Task: estimate the r2SCAN result for VNbO4 (P21) (ferromagnetic (001) sheets with alternating magnetization).
Answer: computed direct gap Eg,dir 0.667 eV

Q: What does r2SCAN give for a sheet of TlI (biaxial in-plane strain ε = +3%)?
A: The computed direct gap Eg,dir is 3.318 eV.